Calculated properties

formula, case, theory, remark, result
amorphous Si3N4 surface terminated with 4.3 NH2 and 4.3 NH groups per nm², "band of the antisymmetric N-C stretch of CH3 bonded to N (mixed with the rock of CH3 bonded to N; the higher in wavenumber of 2 such; 3 modes per cell) at the reacting site after the step N-H* + Hf(NMe2)4 → N-Hf(NMe2)3* + HNMe2, cell covering 1.2 square nanometres", rev-vdW-DF2, "such values missed their lab check in r2SCAN+rVV10; one small patch, and a learned potential made the glass; the product may have lower forms", intensity-weighted average harmonic wavenumber 1130 cm^-1
hydroxylated (101) face of α-cristobalite SiO2 with 4.9 OH nm⁻² present as single silanols, "band of the C-C stretch of CH bonded to two C and Hf (mixed with the bend of CH bonded to two C and Hf; C-C stretch of CH3 bonded to C; the higher in wavenumber of 2 such; one mode per cell) at the reacting site after the step O-H* + Hf(MeCp)2Me(OMe) → O-Hf(MeCp)Me(OMe)* + MeCpH, cell covering 1.6 square nanometres", rev-vdW-DF2, such values missed their lab check in r2SCAN+rVV10; the product may have lower forms, ν̃_harm 1486 cm^-1
clean Ru(0001), "band of the W-F stretch of F bonded to Ru and W (mixed with the skeletal bend at W bonded to five F and three Ru; the lower in wavenumber of 2 such; one mode per cell) at the reacting site after the step WF6 → WF5* + F*, cell covering 1.0 square nanometres", PBEsol, such values missed their lab check in r2SCAN+rVV10; the product may have lower forms, ν̃_harm 359 cm^-1
diamond-cubic germanium, "F_i-C_Ge, at the measured lattice, charge +1, Cs symmetry, local vibrational mode: the 3rd highest of 4, mainly a stretch of Ge-F", RPBE, -, "ω_harm (64-site cell, 1 k-point) 462 cm^-1"
otherwise H-covered Si(001)-2×1, "band of the antisymmetric Si-C stretch of C bonded to four Si (mixed with the rock of SiH2 bonded to C and Cl; the higher in wavenumber of 2 such; one mode per cell) at the reacting site after the step SiH2Cl2(g) → SiH2Cl* + Cl* (at the two atoms of one dimer (bare Si and bare C)), 2.4 nm² cell", PBEsol, the product may have lower forms, ν̃_harm 615 cm^-1
4H-silicon carbide, "N_C-C_Si, 4H polytype, charge 0, Cs symmetry, local vibrational mode: the highest of 3, mostly of atoms other than the defect's C and N, in a phonon gap", r2SCAN, "its lab check passed, but had no case like this", ν_harm 717 cm^-1
aminated monoclinic HfO2(001) with surface densities of 3.8 bridging NH2/nm² and 3.8 bridging OH/nm², "band of the symmetric N-H stretch of NH2 bonded to two Hf (2 modes per cell) at the reacting site before the step N-H* + MoO2Cl2 → N-MoO2Cl* + HCl, cell covering 1.1 square nanometres", PBEsol, such values missed their lab check in r2SCAN+rVV10, intensity-weighted average harmonic wavenumber 3397 cm^-1
a-InGaZnO4 surface at a coverage of 6.9 OH/nm², "band of the Ga-O stretch of OH bonded to Ga (the higher in wavenumber of 2 such; one mode per cell) at the reacting site before the step O-H* + AlMe3 → O-AlMe2* + CH4, cell covering 1.2 square nanometres", rev-vdW-DF2, "such values missed their lab check in r2SCAN+rVV10; one small patch, and a learned potential made the glass", ν̃_harm 641 cm^-1
(0001)-oriented α-Al2O3 with a hydroxylated surface (15.3 bridging OH sites/nm²), "band of the rock of CH3 bonded to O (4 modes per cell) at the reacting site after the step O-H* + SiPh(OMe)3 → O-SiPh(OMe)2* + MeOH, cell covering 1.4 square nanometres", rev-vdW-DF2, such values missed their lab check in r2SCAN+rVV10; the product may have lower forms, intensity-weighted average harmonic wavenumber 1165 cm^-1
clean Ir(111), "band of the rock of CH3 bonded to C (mixed with the twist of CH2 bonded to C and Ir; twist of CH2 bonded to C and Zn; the highest in wavenumber of 3 such; 2 modes per cell) at the reacting site before the step ZnEt* → Zn* + Et* (earlier: ZnEt2 dissociates at its bond to Et), cell covering 1.0 square nanometres", PBEsol, such values missed their lab check in r2SCAN+rVV10, intensity-weighted average harmonic wavenumber 1178 cm^-1